GFN1-xTB (tight binding) gives orthorhombic TiO2 (space group Pnma) (remark: doubtful: it relaxed to a cell whose proportions differ from the given one's by over 8%) an energy relative to the Pbca phase of 127.9 meV atom⁻¹.

MACE-MPA-0 (machine-learned potential) gives tetragonal HfO2 (space group P4_2/nmc) an energy relative to the Pbca phase of 38.75 meV atom⁻¹.